[r²SCAN] WNiP8 (P-31c): Re εr at 633 nm wavelength = 8.7, imaginary part of the dielectric constant at a wavelength of 633 nm = 22